Simulation summary

r²SCAN gives SnGe3Se4 in Pm (+2% uniaxial strain along [100]) a computed band gap of 0.9 eV.

rSCAN gives a two-dimensional structure of Bi2 Ge1 Se1 Te3 a computed band gap of 0.3 eV.